{"formula": "RbCuTe3 (001) surface", "sg": "C2/c, no. 15", "case": "film thickness 15.4 Å", "xc": "r2SCAN+SOC", "calculated band gap [eV]": 0.00}